Simulation summary

At the PBEsol (partly with r2SCAN force constants) + T-matrix and Boltzmann transport level, an Y-on-Ga substitution (Y_{Ga}) in GaSb (gallium(III) antimonide) (q = 0, Y displaced into an interstitial–vacancy-like geometry, n_def = 1 × 10²⁰ cm⁻³) (remark: the same calculation in r2SCAN missed its lab check; from a small supercell, whose images affect the defect strongly; the host's gap nearly or wholly closes in this functional) shows a reduction of the lattice thermal conductivity at 300 K of 69 % and an added thermal resistivity at 300 K of 74 m K/kW.

According to PBEsol (partly with r2SCAN force constants) + T-matrix and Boltzmann transport, a Mn-on-Zn substitution (Mn_{Zn}) in ZnO (zinc monoxide) (neutral charge state, spin moment 5 μB, defect density 1×10²⁰ cm⁻³, orientationally averaged) (remark: the same calculation in r2SCAN missed its lab check; leaves out scattering by the defect's spin or reorientation) has a reduction of the lattice thermal conductivity at 300 K of 9.4 % and an added thermal resistivity at 300 K of 2.2 m K/kW.

At the r2SCAN + T-matrix and Boltzmann transport level, interstitial C in β-Ga2O3 (C2/m) (charge +4, no free-carrier scattering, 1e20 defects/cm³, averaged over directions) (remark: this method missed its lab check on dopants that give free carriers; the defect's scattering is probably a little low; probably a little high, from the phonon mesh) shows a reduction of the lattice thermal conductivity at 300 K of 49 % and an added thermal resistivity at 300 K of 52 m K/kW.

According to HSE06 (partly with r2SCAN force constants) + T-matrix and Boltzmann transport, a H-on-N substitution (H_{N}) in β-trisilicon tetranitride (H_N on the 2c site (3-fold axis), q = -2, relaxed to H_i beside V_N, phonon–carrier scattering neglected, 1e20 cm^-3, directional average) (remark: the same calculation in r2SCAN missed its lab check on dopants that give free carriers; the defect's scattering is probably a little low; this method makes the pure crystal's conductivity far too high; a defect's relative effect may be much too large; rough, as an atom is too loosely held to be harmonic) has a reduction of the lattice thermal conductivity at 300 K of 54 %.

According to HSE06 (partly with r2SCAN force constants) + T-matrix and Boltzmann transport, Na at a substitutional site (Na_{Ge}) in Ge (germanium) (q = -3, Na relaxed off-site to a vacancy–interstitial-like geometry, no electron–phonon scattering, defect density 1e20 cm⁻³) (remark: the same calculation in r2SCAN missed its lab check on dopants that give free carriers; from a small supercell, whose images affect the defect strongly; rough, as an atom is too loosely held to be harmonic) has a reduction of the lattice thermal conductivity at 300 K of 61 % and an added thermal resistivity at 300 K of 23 m K/kW.

At the r2SCAN + T-matrix and Boltzmann transport level, the H interstitial (H_{i}) in zinc-blende aluminum monophosphide (-1 charge state, 1 × 10²⁰ defects per cm³, excluding phonon scattering by free carriers) (remark: this method missed its lab check on dopants that give free carriers; the defect's scattering is probably a little low) shows a reduction of the lattice thermal conductivity at 300 K of 54 % and an added thermal resistivity at 300 K of 11 m K/kW.

According to r2SCAN + T-matrix and Boltzmann transport, Be at a substitutional site (Be_{C}) in C (carbon) (Fd-3m) (1 × 10^20 defects per cm^3, each with charge +1 and 3 unpaired electrons, no phonon scattering by free carriers) (remark: this method missed its lab check on dopants that give free carriers; leaves out scattering by the defect's spin or reorientation) has a reduction of the lattice thermal conductivity at 300 K of 63 % and an added thermal resistivity at 300 K of 0.72 m K/kW.

At the HSE06 (partly with r2SCAN force constants) + T-matrix and Boltzmann transport level, the Al interstitial (Al_{i}) in GaP (gallium monophosphide) (+1 charge state, 1 × 10²⁰ defects per cm³, excluding phonon scattering by free carriers) (remark: the same calculation in r2SCAN missed its lab check on dopants that give free carriers; the defect's scattering is probably a little low; may not be converged in the phonon mesh) shows a reduction of the lattice thermal conductivity at 300 K of 69 % and an added thermal resistivity at 300 K of 19 m K/kW.